Calculated properties

Compound  Symmetry  System  Functional  Remark  Result
PbCd$_2$Hg$_2$Se$_5$  No. 119  -  PBEsol  without LO-TO splitting  highest optical phonon frequency at Γ 179 cm⁻¹
NaGaS$_2$  No. 164  -  PBEsol  -  calculated minimum vertical band gap 1.938 eV
Cs$_2$PbZn$_2$O$_4$  No. 12  -  M11  -  calculated bandgap 7.87 eV
ZrMo$_3$C$_2$N$_2$  No. 47  on the lattice of ZrNb3C2N2  HSE06  -  calculated bandgap 0.00 eV
Ba$_2$O$_5$I  No. 5  -  SevenNet-0 (machine-learned potential)  -  compression modulus 41 GPa
Sn$_3$N$_4$  No. 62  on the lattice of Zr3N4  PBEsol  without LO-TO splitting  highest optical phonon frequency at Γ 737 cm⁻¹
WMoN  P4/nmm  -  r²SCAN+SOC  -  cell volume per atom 11.9 Å³ per atom
Zn$_2$Ge$_2$P$_3$Sb  No. 5  -  r2SCAN  -  formation energy -0.19 eV/atom
RuNiAgAl$_2$  No. 107  -  r2SCAN  -  cell volume per atom 13.6 Å³ per atom
AgCu5  P-62m  on the lattice of AgZn5  PBEsol  -  mean density of states in a window of roughly ±0.2 eV centred on E$_F$ 0.334 states/eV per atom
MgZn$_2$Ir  No. 225  -  r2SCAN  -  mean density of states in a window of roughly ±0.2 eV centred on E$_F$ 0.352 states/eV per atom; mean carrier speed at the Fermi energy 8.732 10⁵ m/s; unscreened plasma energy averaged over polarisation directions 7.260 eV; mean ρ$_0$ × λ over crystal directions 8.753 10⁻¹⁶ Ω m²
NbReS$_3$Se  No. 156  -  rVV10  -  density 6.402 g/cm3; average nearest-neighbour interatomic distance 2.483 Å; a-axis lattice constant 3.358 Å; cell parameter along the c axis 12.07 Å; mean Re-site bond distance (CN = 6) 2.491 Å
CaLuZn4  F-43m  -  PBEsol  -  unscreened plasma energy averaged over polarisation directions 4.896 eV; mean ρ$_0$ × λ over crystal directions 13.44 10⁻¹⁶ Ω m²; Hill-averaged Poisson ratio 0.231; longitudinal wave velocity of the polycrystalline aggregate 4.214 km/s; transverse acoustic velocity v$_T$ in polycrystalline form 2.493 km/s; Debye temperature Θ$_D$ from the average sound velocity 313.1 K
AlBiO$_2$  No. 12  -  optB88-vdW  -  mean density of states in a window of roughly ±0.4 eV centred on E$_F$ 0.143 states/eV per atom
ZrAuGa  No. 216  -  SCAN+rVV10  -  cell volume per atom 20.0 Å³ per atom
Ga$_2$BiSbO$_8$  No. 65  -  r2SCAN  -  formation energy -1.57 eV/atom
Pd$_2$InAl  No. 123  -  r2SCAN  -  a-axis lattice constant 3.070 Å; cell parameter along the c axis 6.722 Å; density 9.297 g/cm3; average nearest-neighbour interatomic distance 2.684 Å
BaN2  C2/c  -  GAM  -  calculated bandgap 0.00 eV
MgCd3S2Se2  R3m  +1% biaxial strain in the (0001) plane  LDA  -  cell volume per atom 20.5 Å³ per atom
Ti4GaSn  P-6m2  -  HSE06  -  cell volume per atom 17.0 Å³ per atom
NaVCl$_6$  No. 148  -  r2SCAN  doubtful  effective mass of electrons 3.76 mₑ
Ag$_2$ScAlO$_4$  No. 187  2 + 2 superlattice  r2SCAN  -  cell volume per atom 12.4 Å³ per atom
SrO  No. 194  -  r2SCAN  -  ω$_{max}$(Γ) of the simulation cell 479.6 cm⁻¹
HgSnSbBi  No. 160  -  MVS  -  calculated bandgap 0.00 eV